## monoclinic HfO2 (space group P2_1/c, no. 14), (F_{O}–N_{O}) defect complex, lowest-energy configuration for each charge state
HSE06 results
remark: not checked against measurements
lowest principal value of the elastic dipole (positive if it expands the crystal) (charge 0): 0.0 eV
middle principal value of the elastic dipole (positive if it expands the crystal) (charge 0): 1.9 eV
highest principal value of the elastic dipole (positive if it expands the crystal) (charge 0): 5.1 eV

## gaseous Li(OH), name: hydroxolithium
ωB97M-V//ωB97X-D3(BJ) results
O 2p share of the orbital emptied by vertical ionization: 98 %
root-mean-square radius of the orbital emptied by vertical ionization: 1.0 Å

## GaN (space group P6_3mc, no. 186), deformation-type intrinsic stacking fault (I2) on (0001), biaxially stretched by 2% in the plane, recurring with a period of 51 Å
r2SCAN results
remark: not checked against measurements
calculated band gap narrowing: 0.060 eV
valence band edge relative to the perfect crystal's: 0.015 eV
conduction band edge relative to the perfect crystal's: -0.045 eV

## gas-phase dissociative ionization e⁻ + SnMe2Br2 → SnMeBr2 + CH3⁺ + 2 e⁻
r²SCAN-D4//ωB97X-D3(BJ) results
remark: not checked against measurements
thermochemical threshold energy at 0 K: 12.69 eV

## corundum-type Ga2O3, Zn_{Ga}, q = -1, without phonon-carrier scattering, orientational average
PBEsol (partly with r²SCAN force constants) + T-matrix and Boltzmann transport results
remark: the same calculation in r2SCAN missed its lab check on dopants that give free carriers; the defect's scattering is probably a little low
lattice thermal conductivity at 300 K (1e17 defects/cm³): 15.3 W/(m K)
lattice thermal conductivity at 300 K (1e18 defects/cm³): 15.2 W/(m K)
lattice thermal conductivity at 300 K (1e19 defects/cm³): 15.2 W/(m K)
lattice thermal conductivity at 300 K (1e20 defects/cm³): 14.9 W/(m K)
lattice thermal conductivity at 300 K (1e21 defects/cm³): 12.6 W/(m K)

## SiCl adsorbed on Si-terminated ZrSi2(021) (axes c < a < b)
rev-vdW-DF2 results
net Bader charge on the adsorbate: -0.30 e
work function change on adsorption (one adsorbate per 0.92 nm²): 0.14 eV
highest harmonic wavenumber of the adsorbate: 501 cm-1

## F on O's site in amorphous In-Ga-Zn oxide (In:Ga:Zn = 1:4:1), at an O site originally bonded to Ga at 1.83 Å, Ga at 1.87 Å, Ga at 1.97 Å, Fermi level at the conduction band minimum, against ½F2 and ½O2
HISS results
remark: a learned potential made the glass; not checked against measurements; one site in one model
formation energy (charge +1): 0.35 eV

## bare Cu(111), reaction Zr(NMe2)4 → Zr(NMe2)3* + NMe2* (Zr(NMe2)4 = tetrakis(dimethylamido)zirconium) at a full inhibitor layer of butanethiol (bound by BuSH → C4H9S* + ½ H2; 6.1 per nm²), less one molecule per cell,, 1.48 nm² cell
optB88-vdW//r²SCAN+rVV10 results
remark: not checked against measurements; a product has no bond to the surface, and might desorb; a surface atom is drawn up, over an unknown barrier
reaction energy (from the separated reactants to the adsorbed products): 1.63 eV

## intermediate in the aqueous oxidation of the Si-H bond of Si(OSiH3)3-H (a cluster model of silicon's native oxide) by peracetic acid, 3 further explicit waters, etchant at 1 mol/L, multistep oxidation; at this point: adduct
ωB97M-V/SMD//B3LYP-D4 results
Si-H Wiberg bond order (bond to the leaving group): 0.80
intrinsic atomic orbital charge on the central Si: 1.60 e
intrinsic atomic orbital charge on the leaving H: -0.22 e

## gaseous Y(SiH3)3, name: tris(silyl)yttrium
ωB97M-V//ωB97X-D3(BJ) results
Si 3p share of the orbital emptied by vertical ionization: 64 %
Y 4d share of the orbital emptied by vertical ionization: 14 %
H 1s share of the orbital emptied by vertical ionization: 9 %
Si 3s share of the orbital emptied by vertical ionization: 7 %
share of the orbital emptied by vertical ionization that lies outside the free atoms' occupied shells: 5 %
root-mean-square radius of the orbital emptied by vertical ionization: 2.4 Å

## dissociative electron attachment to gas-phase SnF(OH)2 yielding Sn(OH)2⁻ + F
PBE0-D3(BJ)//ωB97X-D3(BJ) results
remark: not checked against measurements
thermochemical threshold energy at 0 K: 2.31 eV

## cuprite Cu2O, (N_{O}–N_{O}) defect complex, charge -1, D2d symmetry, local vibrational mode: the 2nd highest of 3, 2-fold degenerate
r2SCAN results
remark: its lab check passed, but had no case like this; a nearby empty level may soften the modes too much
isotope shift of the harmonic wavenumber (¹⁵N in place of ¹⁴N at both of the defect's N): -17.8 cm-1